Mg5Se3Te4Zn2 in R3m, rhombohedral
functional: PET-OMAD-S (machine-learned potential)
formation energy: -0.8 eV per atom

C2N4O4S3 in C2/c, monoclinic
functional: MACE-MPA-0 (machine-learned potential)
remark: doubtful: it includes the strain energy of another functional's geometry
formation energy: 0.1 eV per atom

Cu4Mg3Sn in I4/mmm, tetragonal
functional: r2SCAN+SOC
formation energy: -0.1 eV per atom

Ge4S3Sn2Te3 in P3m1, trigonal
functional: PET-MAD-S 1.6 (machine-learned potential)
formation energy: -0.1 eV per atom

BaBiMoO6 in P312, trigonal
functional: WC
remark: doubtful: it includes the strain energy of another functional's geometry
formation energy: -1.9 eV per atom

Cu5Pt7 in P3m1, trigonal
functional: DFT (LDA)
remark: doubtful: it includes the strain energy of another functional's geometry
formation energy: 0.0 eV per atom

C3CrTa3W2 in P3m1, trigonal
functional: SCAN
remark: doubtful: it includes the strain energy of another functional's geometry
formation energy: -0.3 eV per atom

CdGeK2SSe3 in Cmc2_1, orthorhombic
functional: DFT-r2SCAN
formation energy: -1.0 eV per atom

Hf3Pt in Pm-3n, cubic
functional: TM
formation energy: -0.5 eV per atom

MnFe2 in Fmmm
functional: DFT-PBEsol
formation energy: 0.1 eV per atom

NiAgCo3 in Cm
functional: MACE-MPA-0 (machine-learned potential)
formation energy: 0.2 eV per atom

AsFePdPt4 in P4/mmm, tetragonal
functional: DFT-PBEsol
formation energy: -0.2 eV per atom